K11Bi5O12 (Cm), element: Bi by a learned potential, harmonic, on a structure that the potential relaxed and DFT didn't → lowest optical phonon at Γ (negative if imaginary) by a learned potential 44 cm⁻¹, highest phonon at Γ without the LO shift by a learned potential 602 cm⁻¹, lowest phonon among the waves that double the cell (negative if imaginary) by a learned potential 31 cm⁻¹, most imaginary phonon (negative, or 0 if there is none) by a learned potential 0 cm⁻¹, top of the phonon spectrum by a learned potential 612 cm⁻¹, mean phonon frequency by a learned potential 214 cm⁻¹
Sr4Ga11Ge12 (Pm-3n), element: Sr by a learned potential, harmonic, on a structure that the potential relaxed and DFT didn't → lowest optical phonon at Γ (negative if imaginary) by a learned potential 21 cm⁻¹, highest phonon at Γ without the LO shift by a learned potential 253 cm⁻¹, lowest phonon among the waves that double the cell (negative if imaginary) by a learned potential 8 cm⁻¹, most imaginary phonon (negative, or 0 if there is none) by a learned potential 0 cm⁻¹, top of the phonon spectrum by a learned potential 254 cm⁻¹, mean phonon frequency by a learned potential 137 cm⁻¹
Ba2CaAl2TiB2O10F2 (Amm2) by a learned potential, harmonic, on a structure that the potential relaxed and DFT didn't → lowest optical phonon at Γ (negative if imaginary) by a learned potential 74 cm⁻¹, highest phonon at Γ without the LO shift by a learned potential 1367 cm⁻¹, lowest phonon among the waves that double the cell (negative if imaginary) by a learned potential -74 cm⁻¹, most imaginary phonon (negative, or 0 if there is none) by a learned potential -74 cm⁻¹, top of the phonon spectrum by a learned potential 1407 cm⁻¹
BiAsO3 (Cc) by a learned potential, harmonic, on a structure that the potential relaxed and DFT didn't → lowest optical phonon at Γ (negative if imaginary) by a learned potential 49 cm⁻¹, highest phonon at Γ without the LO shift by a learned potential 746 cm⁻¹, lowest phonon among the waves that double the cell (negative if imaginary) by a learned potential -14 cm⁻¹, most imaginary phonon (negative, or 0 if there is none) by a learned potential -14 cm⁻¹, top of the phonon spectrum by a learned potential 776 cm⁻¹